- MgY2S3 in I4/mmm, (001) surface, 8.2 Å film: HSE03 (remark: doubtful: it includes the strain energy of another functional's geometry) surface energy 0.94 J m⁻²
- In₂ZnSc in Cmcm, No. 63, (001) slab, 7.4 Å film: r2SCAN surface energy 0.81 J m⁻²
- TaSnO₃ in C2, No. 5, (100) slab, 10.3 Å film: MACE-MPA-0 (machine-learned potential) surface energy 0.53 J m⁻²
- Zr2Ge in P-62m, (10-10) surface, 6.4 Å film: SOGGA (remark: doubtful: it includes the strain energy of another functional's geometry) surface energy 2.20 J m⁻²
- Pt5Al in P4/mmm, (110) surface, 9.8 Å film: r2SCAN surface energy 1.89 J m⁻²
- Al₃GaInSb₅ in Imm2, No. 44, (010) slab, 8.8 Å film: r²SCAN+SOC (remark: doubtful: it includes the strain energy of another functional's geometry) surface energy 0.58 J m⁻²
- Cr₂Ag₂SiS₆ in C2/m, No. 12, (010) slab, 10.2 Å film: PBEsol (remark: not the ground state) surface energy 0.72 J m⁻²
- CrTa₂ in I4/mmm, No. 139, (001) slab, 14.5 Å film: r2SCAN surface energy 2.65 J m⁻²
- PdCo₆ in R3̄m, No. 166, (112̄0) slab, 5.0 Å film: PET-OMat-S (machine-learned potential) surface energy 2.12 J m⁻²
- ScTiN in Pnma, (100) surface, 10.6 Å film: PET-OMat-S (machine-learned potential) (remark: doubtful: the cells may differ in a second way, such as a distortion that only some of them made, so their differences needn't come from the stated change) surface energy 1.35 J m⁻²
- Zr₅ScN₆ in C2/m, No. 12, (010) slab, 14.5 Å film: HISS (remark: doubtful: it includes the strain energy of another functional's geometry) surface energy 3.14 J m⁻²
- CuRhTi in I4mm, No. 107, (110) slab, 11.1 Å film: HSE03 (remark: doubtful: it includes the strain energy of another functional's geometry) surface energy 1.96 J m⁻²
- TiVSi4 in C2/m, (001) surface, 21.2 Å film: r2SCAN surface energy 1.36 J m⁻²
- Ni6In2C in Fm-3m, (111) surface, 17.3 Å film: PET-OMat-S (machine-learned potential) surface energy 1.24 J m⁻²
- LiNaSeO₄ in I4̄, No. 82, (100) slab, 10.5 Å film: r2SCAN surface energy 0.36 J m⁻²
- GaIn₄P₄As in I4̄m2, No. 119, (100) slab, 6.2 Å film: PET-MAD-S 1.6 (machine-learned potential) surface energy 0.76 J m⁻²
- Fr3IrF6 in Fm-3m, (110) surface, 13.6 Å film: BEEF-vdW (remark: doubtful: it includes the strain energy of another functional's geometry) surface energy 0.24 J m⁻²
- Sn₂Au₂Sr₃ in C2/m, No. 12, (001) slab, 22.7 Å film: PBEsol surface energy 0.73 J m⁻²
- SrSn2Te3 in C2/m, (010) surface, 20.5 Å film: N12 surface energy 0.35 J m⁻²
- Li₂KF₃ in I4/mmm, No. 139, (100) slab, 9.4 Å film: PBEsol surface energy 0.42 J m⁻²
- V5Ga3 in I-4m2, (100) surface, 5.5 Å film: HSE06 (remark: doubtful: it includes the strain energy of another functional's geometry) surface energy 2.47 J m⁻²
- Ga₂Ca₃Ge₂ in Immm, No. 71, (010) slab, 4.4 Å film: HSE06 (remark: doubtful: it includes the strain energy of another functional's geometry) surface energy 0.92 J m⁻²
- SnRhY₂ in P2₁/m, No. 11, (100) slab, 5.8 Å film: r2SCAN surface energy 1.08 J m⁻²
- Ni₃HfGe₂ in P6₃/mmc, No. 194, (101̄0) slab, 7.0 Å film: HSE06 (remark: doubtful: it includes the strain energy of another functional's geometry) surface energy 1.79 J m⁻²